1. Cr3Nb7 (space group C2/m): DFT (r2SCAN) mean Cr-site bond distance (CN = 8) 2.735 Å
2. chromium tritelluride (space group P2₁/m): rev-vdW-DF2 mean Cr-site bond distance (CN = 8) 2.847 Å
3. CrMoPAs₃ (space group Cm): DFT (r2SCAN) mean Cr-site bond distance (CN = 8) 2.534 Å